Calculated properties

[HSE06] cubic Au7Bi in Fm-3m, neutral missing Au atom (next to 10 Au and 2 Bi), Au-rich limit, 32-atom supercell (remark: doubtful: it includes the strain energy of another functional's geometry): formation energy = 0.19 eV
[rVV10] trigonal TiMn2S6 in P-3m1, neutral Ti antisite on the Mn site, 36-atom cell, chemical potentials of the pure elements: formation energy = -2.02 eV
[LDA] tetragonal YNiZnSi2 in I-4m2, neutral missing Ni atom, 25-atom cell, chemical potentials of the pure elements (remark: doubtful: it includes the strain energy of another functional's geometry): formation energy = 2.12 eV
[SevenNet-l3i5 (machine-learned potential)] tetragonal Y2RhCoC in P4/mmm, neutral missing Co atom, 30-atom cell, chemical potentials of the pure elements: formation energy = 2.25 eV
[HSE06] orthorhombic CsKZnSn in Ama2, neutral missing Cs atom, 32-atom cell, chemical potentials of the pure elements (remark: doubtful: it includes the strain energy of another functional's geometry): formation energy = 1.01 eV
[LDA] rhombohedral ScZn3GaO6 in R3m, neutral missing O atom (site 3 of 6), 33-atom cell, chemical potentials of the pure elements (remark: doubtful: it includes the strain energy of another functional's geometry): formation energy = 4.79 eV
[MS-PBEl] monoclinic ordered PtSSe0.5Te0.5 in Cm, neutral missing Se atom (site 1 of 2), 36-atom cell, chemical potentials of the pure elements (remark: doubtful: it includes the strain energy of another functional's geometry): formation energy = 1.60 eV
[HSE06+D3(BJ)] monoclinic TaOCl2Br in C2/m, neutral missing Ta atom, 30-atom cell, chemical potentials of the pure elements (remark: doubtful: it includes the strain energy of another functional's geometry): formation energy = 11.48 eV
[PET-OMat-S (machine-learned potential)] tetragonal YPd6Al in P4/mmm, neutral Y antisite on the Pd site (next to 8 Pd and 4 Y), 32-atom cell, chemical potentials of the pure elements: formation energy = 0.68 eV
[r²SCAN+D3(BJ)] tetragonal Sr2Zn3Ga4Ge in P-4m2, neutral O at an interstitial site, 30-atom cell, chemical potentials of the pure elements: formation energy = -2.82 eV
[HSE06] Zr5Pb3O in P63/mcm, neutral Pb-on-Zr antisite (17-fold site), 36-atom cell, from the pure elements (remark: doubtful: it includes the strain energy of another functional's geometry): formation energy = 2.18 eV
[PBEsol] rhombohedral FrRb2Ag3Sb2 in R-3m, neutral Rb antisite on the Ag site, 32-atom cell, chemical potentials of the pure elements: formation energy = 0.84 eV
[mBEEF] K5AgO2Cl2 in Cmmm, neutral K vacancy (13-fold site), 30-atom cell, from the pure elements (remark: doubtful: it includes the strain energy of another functional's geometry): formation energy = 2.42 eV
[r²SCAN] tetragonal LaZr2Ga2 in I4/mmm, neutral Ga antisite on the La site, 25-atom cell, chemical potentials of the pure elements: formation energy = 3.38 eV
[MACE-MPA-0 (machine-learned potential)] tetragonal ordered Zr0.2Ti0.8Fe in P4/mmm, neutral Ti antisite on the Zr site, 40-atom cell, chemical potentials of the pure elements: formation energy = -0.33 eV
[HSE06] tetragonal Hf4NbN5 in I4/m, neutral missing Hf atom, 30-atom cell, chemical potentials of the pure elements (remark: doubtful: it includes the strain energy of another functional's geometry): formation energy = 1.92 eV